[GGA-PBE] TaW3GeSi7 (space group Cm), substitutional Ti on the W site (site 1 of 3), 16.7% Ti-doped: DOS within ~0.4 eV of EF = 0.247 states/eV per atom